r²SCAN gives Ag4 Cu10 Ni1 Pt1 (Pm) an enthalpy of formation of 0.09 eV per atom.
GGA-PBEsol predicts that a neutral Ge vacancy (6-fold site) in Ni6HfGe4 (P-6m2) (33-atom cell) has a D(E) averaged from about 0.4 eV below to about 0.4 eV above EF of 0.560 states/eV per atom.
r2SCAN+D4+SOC predicts that bismuth trifluoride (Cmcm) has a calculated direct gap Eg,dir of 4.658 eV.
r2SCAN+SOC predicts that a substitutional hafnium impurity at the titanium site (Hf_Ti) (3-fold site) in Al1 C3 Ti4 (P63/mmc) (12.5% Hf-doped) has a D(E) averaged from about 0.4 eV below to about 0.4 eV above EF of 0.257 states/eV per atom.